Calculated properties

At the PBE level, the (001) surface plane of WGeSi (Cmcm) (thickness t = 7.0 Å) shows a mean nearest-neighbour (NN) spacing of 2.545 Å, a separation of the film's two opposite outermost atomic planes of 5.298 Å and a separation of the closest pair of atoms of 2.499 Å.

According to r²SCAN+D3(BJ), Cu substituting for Au (5-fold site) in ThAu2Al2 (Cmme) (1 in 12) has a substitution energy E_sub of 0.98 eV.

According to r2SCAN, a neutral niobium vacancy (VNb) in Nb2CP (P6_3/mmc) (32-atom host supercell) has an average outward displacement of the defect's nearest neighbors of -0.012 Å and a maximum host-atom displacement Δr_max of 0.090 Å.

At the PBEsol level, a neutral N vacancy (site 1 of 4) in GaAl3N4 (Cm) (under -2.25% of biaxial strain in the (001) plane ({10-11} on the underlying hexagonal axes), 32-atom cell, from the pure elements) shows an E_f of 5.74 eV.